Si–N bond cleavage by H₃PO₄ together with H₃O⁺ in the silicon nitride cluster model Si(NH₂)₃-NH₂ in aqueous solution, 3 further explicit waters, etchant at 1 mol/L, its parts already together, associative path / ωB97M-V/SMD//B3LYP-D4 (remark: this method missed its lab check) / electronic energy of the third transition state relative to the separated reactants (Si-O forms) -185.1 kJ/mol / electronic energy of the fourth intermediate relative to the separated reactants (adduct) -232.1 kJ/mol / electronic energy of the fifth intermediate relative to the separated reactants (adduct) -231.8 kJ/mol / electronic energy of the fourth transition state relative to the separated reactants (2 H transfers) -219.5 kJ/mol / electronic energy of the sixth intermediate relative to the separated reactants (adduct) -293.7 kJ/mol / electronic energy of the fifth transition state relative to the separated reactants (Si-N breaks) -218.4 kJ/mol
Ga-As bond breaking by H₃PO₄(aq) in GaAs modeled as a Ga(OH)₂(H₂O)-AsH₂ cluster, no further explicit waters, etchant at 1 mol/L, a path on which the metal first binds the new group / ωB97M-V/SMD//B3LYP-D4 (remark: this method missed its lab check; no saddle was found, so a constrained structure stands in for it; includes the metal's uptake of water; the metal may hold too few waters) / electronic energy of the third transition state relative to the separated reactants (Ga-As breaks) -58.0 kJ/mol
wet-etch step in which HF and H₃O⁺ in water jointly break the Ge-O bond of the GeO₂ cluster model GeCl₂(OH)-OGeH₃, 3 further explicit waters, etchant at 1 mol/L, its parts already together, associative path / ωB97M-V/SMD//B3LYP-D4 (remark: this method missed its lab check; no saddle was found, so a constrained structure stands in for it) / electronic energy of the third transition state relative to the separated reactants (Ge-O breaks) -38.1 kJ/mol
Ti-N bond breaking by aqueous H₂SO₄ etchant on surface-oxidized Ti nitride (surface cluster model Ti(OH)₃-NHTi(OH)₃), 3 further explicit waters, etchant at 1 mol/L, its parts already together, a path on which the metal first binds the new group / ωB97M-V/SMD//B3LYP-D4 (remark: this method missed its lab check; no saddle was found, so a constrained structure stands in for it; includes the metal's uptake of water; the metal may hold too few waters; forms with a further bridge, which can be much lower, were left out) / electronic energy of the third transition state relative to the separated reactants (Ti-N breaks) -118.3 kJ/mol
HF₂⁻-induced Si-Si cleavage in water of the SiH₂-SiH₂ linkage in the cyclic a-Si model cluster SiH₂(SiH₂)₃, 3 further explicit waters, etchant at 1 mol/L, associative path / ωB97M-V/SMD//B3LYP-D4 (remark: this method missed its lab check; no saddle was found, so a constrained structure stands in for it) / electronic energy of the third transition state relative to the separated reactants (Si-F forms and 2 H transfers) -13.6 kJ/mol